Calculated properties

compound; symmetry; system; method; result
CuInI3Br; Cm, monoclinic; -; DFT (LDA); formation enthalpy -0.75 eV atom⁻¹
Mo2SSe3; -; sheet; DFT (r2SCAN); calculated E_gap 1.57 eV